Simulation summary

PBEsol ΔSCF on HSE06+D3(BJ) geometries run on monolayer MoS2 capped with amorphous SiO2, Mo atom (bonded to 5 S at 2.36 to 2.37 Å; 2.4 Å from the defect's centre; 2.9 Å into the monolayer MoS2 from the other interface) at an S vacancy (charge +1; spin moment 1 μB; 1.5 Å into the monolayer MoS2 from the interface) in a stack (remark: atoms' shifts narrowly missed their lab check; one small model of the interface; includes a wider rearrangement of the stack; atoms move off their sites) finished: initial-state part of the Mo 3d shift (relative to the mean line inside the monolayer MoS2 without the defect) = 0.36 eV